Formula	Space group	System	Functional	Remark	Result
adlayer of Cp on Si-terminated tetragonal MoSi2(112)	-	1.65 nm² surface supercell	rev-vdW-DF2	not checked against measurements	mean energy of formation per adsorbate from CH$_4$(g) and H$_2$(g) at 4.2 per nm² 5.34 eV; mean energy of formation per adsorbate from CH$_4$(g) and H$_2$(g) at 4.8 per nm² 5.50 eV
amorphous oxide with a metal composition of In:Ga:Zn = 10:1:1	-	O atom (bonded to 3 In; to 4 In without the defect; 3.59 Å from the defect) at an O vacancy (charge 0; the missing O was bonded to 3 In; nearest metals In at 1.3 Å, In at 1.9 Å, In at 2.5 Å, In at 3.6 Å and In at 3.6 Å)	DFT (r2SCAN)	such values missed their lab check; a learned potential made the glass; includes a lasting rearrangement of the glass	C_Q(¹⁷O) 4.72 MHz; electric-field-gradient (EFG) asymmetry η 0.77
reaction Al(hfac)(CH3)* → Al(CH3)* + hfac* on Ru(0001)	-	hfac: hexafluoroacetylacetonate	rev-vdW-DF2	this method puts whole depositions too far uphill	energy of reaction with all species adsorbed separately 1.01 eV
low-density non-crystalline InGaZnO$_4$ (mass density 5.53 g/cm³)	-	Zn atom (bonded to 4 O; 1.99 Å from the defect) at an O vacancy (charge +2; the missing O was bonded to 2 In, 1 Ga and 1 Zn; nearest metals Ga at 2.0 Å, Zn at 2.0 Å, In at 2.2 Å, In at 2.7 Å and In at 2.8 Å)	DFT (r2SCAN)	not checked against measurements; a learned potential made the glass; without the cell's charged background, about 0.2 eV higher per unit of positive charge; with the core hole its sign may differ	initial-state Zn 1s core-level binding energy shift relative to the Zn average in the defect-free film 0.53 eV; change in the atom's initial-state Zn 1s binding energy on introducing the defect 0.59 eV
orthorhombic Au1 Ca1 In1	Pnma, orthorhombic	r2SCAN-relaxed structure, b < a < c	r2SCAN + spin-orbit coupling	-	⟨v$_F$⟩ 5.74 ×10⁵ m/s
gas-phase ligand-exchange reaction MoI$_4$ + BH$_3$ → MoHI$_3$ + BH$_2$I	-	-	collision-limit rate theory on ωB97M-V//ωB97X-D3(BJ)	not checked against measurements; no saddle was found, and the real rate may be far lower	log10 of an upper bound on the high-pressure-limit rate coefficient in cm³ molecule⁻¹ s⁻¹ at 100 °C -14.0; log10 of an upper bound on the high-pressure-limit rate coefficient in cm³ molecule⁻¹ s⁻¹ at 200 °C -12.5; log10 of an upper bound on the high-pressure-limit rate coefficient in cm³ molecule⁻¹ s⁻¹ at 300 °C -11.5; log10 of an upper bound on the high-pressure-limit rate coefficient in cm³ molecule⁻¹ s⁻¹ at 400 °C -10.8
Sr-doped m-Hf$_{0.5}$Zr$_{0.5}$O$_2$ (P21/c), 6.25 cat% Sr, with 3.12% compensating O vacancies	-	on a (111) polar-phase template at 0% epitaxial strain, in its own energetically favored orientation, one Hf$_{15}$Zr$_{15}$Sr$_2$O$_{62}$ quasirandom configuration	r2SCAN+rVV10	not checked against measurements; the monoclinic phase is strongly distorted	one third of the trace of the static dielectric tensor at fixed strain 22.5; ε$_r$,⊥ (static, clamped), long axis ~55° and twofold axis ~55° to the film's normal, normal within its acute angle 20.8; orientationally averaged ε$_∞$ 4.60; lowest principal clamped static permittivity ε^S 17.1; intermediate principal clamped static permittivity ε^S 22.1; maximum principal value of the clamped static dielectric tensor (constant strain) 28.2
fluorinated β-Ga2O3(010), with 11.6 F per nm²	-	reaction Ga(SCH3)3* → Ga vacancy + Ga(SCH3)3(g) at a top Ga atom (originally bonded to 3 F and 2 O), 1.37 nm² cell	rev-vdW-DF2//r2SCAN+rVV10	not checked against measurements; a state may be metastable; the surface is metastable, as it has a lower form	E$_{des}$ of the etch product 4.46 eV
one Cu adatom on Cu(111) with substitutional Mo at x = 0.25 in the first atomic layer	-	-	transition-state theory on RPBE with PBEsol's prefactor	not checked against measurements; the added element's arrangement is assumed	hopping rate per path in the easiest direction at 25 °C 1.5e+10 s⁻¹; hopping rate per path in the easiest direction at 100 °C 4.2e+10 s⁻¹
hexagonal Co	P6$_3$/mmc, hexagonal	free-standing [0001] NW (diameter 0.58 nm), 10 atoms in one repeat length	r2SCAN on rescaled PBEsol geometries	this method missed its lab check on elements' work functions	work function 4.48 eV
gaseous MoH(CO)2⁺	-	triplet, cation of: dicarbonylhydridomolybdenum	ωB97M-V//ωB97X-D3(BJ)	the singlet is spin-contaminated, so the true gap is probably about twice this; a ground state's spin is unsure	singlet energy relative to the triplet (without ZPE) 0.32 eV
product complex of the gas-phase ligand exchange Rh(C2H4)2(acac) + AlH3 → RhH(C2H4)2 + AlH2(acac)	-	singlet; acac: acetylacetonate	ωB97X-D3(BJ)	-	Rh–O distance (bond broken in the reaction) 2.56 Å; Rh-O Mayer bond order (bond broken by the reaction) 0.06; Al–H distance (bond broken in the reaction) 3.41 Å; Al-H Mayer bond order (bond broken by the reaction) 0.00; separation of the rhodium and hydrogen atoms between which the reaction forms a bond 1.50 Å; Mayer bond order of the Rh–H bond formed in the reaction 0.95